{"compound": "CdH₄MgO₄", "space_group": "C2/m, monoclinic", "system": "2D sheet, 1-layer-thick film", "method": "PBEsol+D3(BJ)", "cleavage energy [J m-2]": 1.0}
{"compound": "WSeTe", "space_group": "Pm", "system": "sheet, 2 layers", "method": "r2SCAN+D3(BJ)", "cleavage energy [J m-2]": 0.4}
{"compound": "GaInSe₂", "space_group": "P3̄m1, trigonal", "system": "2D sheet, N = 2 layers", "method": "PET-OMat-S+D3(BJ) (machine-learned potential)", "cleavage energy [J m-2]": 0.3}
{"compound": "S₃TeW₂", "space_group": "Pmc2₁, orthorhombic", "system": "2D sheet, 1-layer-thick film", "method": "r2SCAN+rVV10", "cleavage energy [J m-2]": 0.4}
{"compound": "cadmium chloride", "space_group": "R3̄m, rhombohedral", "system": "2D sheet, N = 2 layers", "method": "rev-vdW-DF2", "cleavage energy [J m-2]": 0.2}
{"compound": "Se₄SnTa", "space_group": "P2/m, monoclinic", "system": "2D sheet, 1-layer-thick film", "method": "r2SCAN+rVV10", "remark": "doubtful: it includes the strain energy of another functional's geometry", "cleavage energy [J m-2]": 0.3}
{"compound": "CdI2-type germanium diiodide", "system": "2D sheet, N = 4 layers", "method": "rev-vdW-DF2", "cleavage energy [J m-2]": 0.2}
{"compound": "beta-hafnium nitride bromide", "system": "2D sheet, N = 3 layers", "method": "LDA", "cleavage energy [J m-2]": 0.2}
{"compound": "BiFS₂Sr", "space_group": "P4/nmm, tetragonal", "system": "2D sheet, N = 2 layers", "method": "r2SCAN+D3(BJ)", "cleavage energy [J m-2]": 0.6}
{"compound": "ReS₄W", "space_group": "C2/m, monoclinic", "system": "2D sheet, 1-layer-thick film", "method": "rev-vdW-DF2", "cleavage energy [J m-2]": 0.4}
{"compound": "Sb₃ScSe₂Te₄", "space_group": "Pm, monoclinic", "system": "2D sheet, 1-layer-thick film", "method": "PBE+D3(BJ)", "cleavage energy [J m-2]": 0.4}
{"compound": "NbSTe", "space_group": "R3m, rhombohedral", "system": "2D sheet, N = 2 layers", "method": "PBE+D3(BJ)", "cleavage energy [J m-2]": 0.7}